DFT results

Within rev-vdW-DF2, the reaction (CH3)2NNH2* → CH3N(CH2)NH2* + H* on Mo(110) precovered with 3.6 PF3 per nm² (1.12 nm² cell) is found to have a C-H distance in the transition state (breaking bond) of 1.47 Å, a magnitude of the transition state's imaginary frequency (rigid slab) of 1077 cm-1, a net Bader charge on the adsorbate in the transition state of -0.14 e and a zero-point correction to the forward barrier of -0.16 eV.

Within DFT-PBEsol, a 6-atom Zn cluster on bare InP(110) (lowest form found, unreacted with the surface) (remark: the same calculation in r2SCAN+rVV10 missed its lab check) is found to have an energy per atom relative to the bulk metal of 0.48 eV, a binding energy per atom against free atoms (positive if bound) of 1.10 eV, an energy to split into adsorbed clusters of 4 and 2 atoms of 0.55 eV and an energy to split into adsorbed clusters of 3 and 3 atoms of -0.13 eV.

Within DFT (r2SCAN), an O atom (bonded to 1 In, 1 Ga and 2 Zn; 3.13 Å from the defect) at an O vacancy holding one H (charge -1; as H on metal; the missing O was bonded to 3 In; nearest metals In at 1.7 Å, In at 1.8 Å, In at 2.2 Å, Zn at 3.1 Å and In at 3.2 Å) in non-crystalline InGaZnO4 (remark: such values missed their lab check; a learned potential made the glass; it may ionize in a larger cell; metals trap two of the electrons, and in HSE06 such forms are almost never as stable as charge +1) is found to have a quadrupole coupling C_Q of ¹⁷O of -2.25 MHz and a field-gradient asymmetry η of 0.60.

the third transition state in the aqueous cleavage of the Si-As bond of SiF3-AsH2 (a cluster model of arsenic-doped silicon) by HF (3 further explicit waters, etchant at 1 mol/L, associative path; at this point: Si-As breaks and H transfer) was studied in B3LYP-D4/C-PCM, where its Si-As distance (bond to the leaving group) equals 2.488 Å and its magnitude of the imaginary frequency equals 757 cm-1.